Calculated properties

tetragonal CdBaAsF in P4/nmm, +3% uniaxial strain along [001]
functional: GW (G0W0 from PBE)
computed direct band gap: 1.702 eV

monoclinic MoHfO₅ in Pm, +1.5% uniaxial strain along [100]
functional: DFT-PBE
cell volume per atom: 14 Å3/atom

trigonal W₃Ta₂C₂N₃ in P3m1, -0.5% biaxial strain in the (0001) plane
functional: PET-OMAD-S (machine-learned potential)
strain energy per atom: 1.139 meV/atom
avg. in-plane stress (+ = tension): -3.532 GPa

cubic In₄PN₃ in P4̄3m
functional: DFT-PBE
cell volume per atom: 18 Å3/atom

monoclinic NbHfNO₃ in P2₁, -1.5% biaxial strain in the (001) plane
functional: DFT (r2SCAN)
computed direct band gap: 2.964 eV

cubic MgZr in Pm3̄m
functional: DFT-PBEsol
cell volume per atom: 21 Å3/atom

hexagonal In₂Tl in P6/mmm, on the lattice of TlBi2
functional: DFT-PBE
avg. NN distance rNN: 3.355 Å
average distance from the In site to its 11 nearest neighbors: 3.565 Å

In5AlP6 in P-4m2, at 1.5 GPa
functional: DFT-PBEsol
lowest Γ-point phonon frequency excluding acoustic modes (imaginary reported as negative): 46.43 cm⁻¹